Computed values

CdIn2SiAs3P (Cm, no. 8) was studied in PET-OMAD-S (machine-learned potential), where its formation energy equals -0.2 eV/atom.
Within PET-MAD-S 1.6 (machine-learned potential), Al2AsSb (P-4m2, no. 115) is found to have a formation energy of -0.4 eV/atom.